Simulation summary

Formula  Symmetry  Case  Method  Coefficient of linear thermal expansion (CLTE) at 300 K from MD simulations using a universal machine-learning potential [×10⁻⁶ K⁻¹]
LiMg2In  Pmmn  temperature: 800  PET-OMat, by classical dynamics at 300 K  31.6